At the DD-r2SCAN level, a complex of vanadium on the Si site and Be on the Si site in 4H-SiC (lowest-energy configuration for each charge state) (remark: not checked against measurements) shows a charge-state -2 relaxation volume, Fermi level pinned to the valence band edge of 3.2 Å^3, a relaxation volume ΔV_rel of the -2 charge state, Fermi energy at the conduction band edge of 2.2 Å^3, a strain derivative of the defect formation energy, dE_f/dε, for biaxial tension in the (001) plane, q = -2, E_F at the VBM of -82 meV/%, a minimum ∂E_form/∂ε over orientations, uniaxial tension along [100] with lateral relaxation, charge state -2, Fermi level at E_v of -37 meV/% and a max. dE_f/dε over orientations (uniaxial stress ∥ [100], tensile ε > 0, q = -2, E_F = E_VBM) of -30 meV/%.